Simulation summary

crystal  space group  system  theory  result
PbHfO$_{4}$  No. 7  -  r2SCAN+rVV10  formation enthalpy -2.41 eV atom⁻¹
KBF$_{4}$  No. 88  -  r2SCAN+U, at the ground state's structure  estimated energy gap from the Eu²⁺ 5d level to the bottom of the conduction band 1.70 eV
LuCu$_{2}$InO$_{4}$  No. 187  -  r2SCAN  calculated band gap 0.82 eV
TiN: the TiN(001) surface with 1 Cl and 2 O added, and 1 N removed, structure 9420ba  -  -  Ours   (PBEsol)  energy change from the start 1.84 eV
KAu3Sn3  Pmmn  (011) surface  r2SCAN  surface energy σ 0.49 J m-2
antifluorite Li$_{2}$Te  -  Sb substitutional on Te  r2SCAN, against HSE06's band edges  position of the defect's donor level below E$_{CBM}$ 2.94 eV; height of the impurity acceptor level above the valence-band edge 1.17 eV; distance of the deepest charge transition level from the closer band edge 1.17 eV
Rh$_{5}$Te  No. 129  -  r2SCAN  cell volume per atom 17.4 Å3/atom
Ra$_{2}$Ir  No. 225  (110) surface plane  r2SCAN+rVV10  surface energy σ 0.60 J m-2